Computed values

Within r2SCAN, an O atom (bonded to 2 In, 1 Ga and 1 Zn; 2.91 Å from the defect) at interstitial H (charge -1; as H on metal; nearest metals Zn at 1.7 Å, In at 2.1 Å, Zn at 2.9 Å, Ga at 3.0 Å and In at 3.2 Å) in amorphous InGaZnO4 (remark: not checked against measurements; a learned potential made the glass; usually not the lowest form at this charge; includes a lasting rearrangement of the glass; without the cell's charged background, about 0.2 eV higher per unit of positive charge; with the core hole its sign may differ) is found to have an initial-state O 1s core-level binding energy shift relative to the O average in the defect-free film of -0.08 eV and an O 1s binding energy shift in the initial-state approximation, relative to the same atom without the defect of 0.20 eV.